Simulation summary

With r2SCAN+rVV10, we obtain for GaMe3 adsorbed on bare NiSi(010), in the setting Pnma, whose b is the shortest axis (associative (non-dissociative) adsorption at 0.89 nm⁻²) (remark: not checked against measurements; the thin slab distorts; the surface is metastable, as it has a lower form; at best metastable, as a reacted form is lower in r2SCAN+rVV10) an adsorption energy (negative if bound) of -1.14 eV.
Calculations on AlCl3 adsorbed on α-quartz SiO2(10-10) with 7.6 vicinal silanols per nm² (associative (non-dissociative) adsorption at 0.76 nm⁻²) with ωB97M-V//r2SCAN+rVV10 (remark: the same calculation in r2SCAN+rVV10 missed its lab check; counts from the monomer, though the vapour can be largely dimers) yield an adsorption energy (negative if bound) of -1.75 eV.
With RPBE//rev-vdW-DF2, we obtain for CH3CH2CH3 adsorbed on δ-Ni2Si(100) (b < a < c setting) with Ni termination (remark: the same calculation in rev-vdW-DF2 missed its lab check) an adsorption energy (negative if bound) of 0.16 eV and a formation energy (against CH4(g) and H2(g)) of 1.76 eV.
Calculations on SiI3CH3 adsorbed on the Si-terminated Mo3Si(110) surface with RPBE//rev-vdW-DF2 (remark: the same calculation in rev-vdW-DF2 missed its lab check) yield an adsorption energy (negative if bound) of -0.51 eV and a formation energy (against CH4(g), SiH4(g), HI(g) and H2(g)) of -2.10 eV.
With optB88-vdW//rev-vdW-DF2, we obtain for CH3N(CH3)CHCHN(CH3)CH3 on Co(0001) (remark: the same calculation in rev-vdW-DF2 missed its lab check) an adsorption energy (negative if bound) of -1.90 eV and a formation energy (against CH4(g), NH3(g) and H2(g)) of 4.85 eV.
Calculations on CH2 adsorbate on a bare m-HfO2(-111) slab (associative (non-dissociative) adsorption at 0.76 nm⁻²) with ωB97M-V//r2SCAN+rVV10 (remark: not checked against measurements; a bond of the surface opens) yield an adsorption energy (negative if bound) of -3.25 eV.
With rev-vdW-DF2//r2SCAN+rVV10, we obtain for C2H4/H/Si0.5Ge0.5(100)-(2×1) with 1 ML H, i.e. one H per surface dimer atom (associative (non-dissociative) adsorption at 0.82 nm⁻²) (remark: not checked against measurements; one random arrangement of the alloy; at best metastable, as a reacted form is lower in r2SCAN+rVV10) an adsorption energy (negative if bound) of -0.16 eV.
Calculations on H2O adsorbed on the Al/Rh termination of RhAl(110) with rev-vdW-DF2 (remark: this method missed its lab check) yield an adsorption energy (negative if bound) of -0.53 eV.
With RPBE-D3//r2SCAN+rVV10, we obtain for Mo(CO)6/hydroxylated bixbyite Y2O3(111), bridging OH density 3.1 nm⁻² (associative (non-dissociative) adsorption at 0.52 nm⁻²) (remark: not checked against measurements; a bond of the surface opens) an adsorption energy (negative if bound) of -0.99 eV.
With r2SCAN+rVV10//rev-vdW-DF2, we obtain for Co(CO)4 adsorbed on Si-terminated CoSi2(111) precovered with 3.6 CO per nm² (1.12 nm² cell) (remark: the same calculation in rev-vdW-DF2 missed its lab check on clean surfaces) an adsorption energy (negative if bound) of -1.88 eV and a change in adsorption energy from the clean surface (positive if weaker) of 0.19 eV.
Calculations on Cl adatom on the Mo(321) surface with an initial Cl areal density of 9.0 nm⁻² (supercell area of 1.11 nm²) with optB88-vdW//rev-vdW-DF2 (remark: the same calculation in rev-vdW-DF2 missed its lab check on clean surfaces; the layer rearranges into a higher form than its reference, and a lower one may exist) yield an adsorption energy (negative if bound) of -3.24 eV and a change in adsorption energy from the clean surface (positive if weaker) of 1.43 eV.
With rev-vdW-DF2, we obtain for CH3CH2CH3 adsorbed on Si-terminated C54-TiSi2(111) (remark: this method missed its lab check) an adsorption energy (negative if bound) of -0.29 eV and a formation energy (against CH4(g) and H2(g)) of 1.04 eV.
Calculations on Hf(NEtMe)4 adsorbed on hydroxylated monoclinic ZrO2(-111), with 4.5 bridging OH per nm² (associative (non-dissociative) adsorption at 0.75 nm⁻²) with ωB97M-V//r2SCAN+rVV10 (remark: not checked against measurements; at best metastable, as a reacted form is lower in r2SCAN+rVV10; a bond of the surface opens) yield an adsorption energy (negative if bound) of -2.45 eV.
With HSE06-D3//r2SCAN+rVV10, we obtain for Br2 adsorbed on the clean, buckled-dimer Ge(100)-p(2×2) surface (associative (non-dissociative) adsorption at 0.78 nm⁻²) (remark: the same calculation in r2SCAN+rVV10 missed its lab check; the gap nearly closes, so it's sensitive to the cell and method; at best metastable, as a reacted form is lower in r2SCAN+rVV10) an adsorption energy (negative if bound) of -0.91 eV.
With r2SCAN+rVV10, we obtain for SiMe3(NHSiMe3) adsorbed on bare TiN(100) (associative (non-dissociative) adsorption at 0.86 nm⁻²) (remark: this method missed its lab check) an adsorption energy (negative if bound) of -1.00 eV.
Calculations on HCl adsorbed on CH3-terminated Si(111), with one CH3 on each top Si atom (associative (non-dissociative) adsorption at 0.87 nm⁻²) with RPA@PBEsol//r2SCAN+rVV10 (remark: not checked against measurements) yield an adsorption energy (negative if bound) of -0.08 eV.
With RPBE-D3//r2SCAN+rVV10, we obtain for 2,3-dimethyl-1,3-butadiene adsorbed on hydroxylated α-Al2O3(0001), with 15.3 bridging OH per nm² (associative (non-dissociative) adsorption at 0.73 nm⁻²) (remark: not checked against measurements) an adsorption energy (negative if bound) of -0.75 eV.
Calculations on atomic H adsorbed on GaN(10-10), with one OH on each top Ga and one H on each top N (coverage 1.01 per nm²) with RPBE-D3//r2SCAN+rVV10 (remark: not checked against measurements; a self-trapped state could be lower; the gap nearly closes, so it's sensitive to the cell and method) yield an adsorption energy (negative if bound) of -0.78 eV and an adsorption energy (against half a free H2 molecule) of 1.51 eV.
With HSE06-D3//r2SCAN+rVV10, we obtain for H2O on clean 4H-SiC(11-20) (associative (non-dissociative) adsorption at 0.93 nm⁻²) (remark: the same calculation in r2SCAN+rVV10 missed its lab check; the search probably missed a loosely bound state; at best metastable, as a reacted form is lower in r2SCAN+rVV10) an adsorption energy (negative if bound) of 2.07 eV.
With rev-vdW-DF2, we obtain for AlCpCl2 adsorbed on Al-terminated RuAl(100) (remark: this method missed its lab check) an adsorption energy (negative if bound) of -2.45 eV and a formation energy (against Al(s), CH4(g), HCl(g) and H2(g)) of 1.20 eV.
With rev-vdW-DF2, we obtain for BHCl2 on Ni(111) (remark: this method missed its lab check) an adsorption energy (negative if bound) of -1.52 eV and a formation energy (against HCl(g), BH3(g) and H2(g)) of -3.30 eV.
Calculations on N2O on free-standing monolayer MoS2 with 1/16 of the top-layer S atoms removed (associative (non-dissociative) adsorption at 0.72 nm⁻²) with HSE06-D3//r2SCAN+rVV10 (remark: not checked against measurements; at best metastable, as a reacted form is lower in r2SCAN+rVV10) yield an adsorption energy (negative if bound) of -2.00 eV.
Calculations on Si(OEt)4 adsorbed on bare bixbyite In2O3(111) (associative (non-dissociative) adsorption at 0.56 nm⁻²) with HSE06-D3//r2SCAN+rVV10 (remark: not checked against measurements) yield an adsorption energy (negative if bound) of -2.39 eV.
With rev-vdW-DF2, we obtain for RhF6 adsorbed on Si-terminated MnP-type RhSi(011) (axes b < a < c) (remark: this method missed its lab check) an adsorption energy (negative if bound) of -6.28 eV and a formation energy (against Rh(s), HF(g) and H2(g)) of 1.01 eV.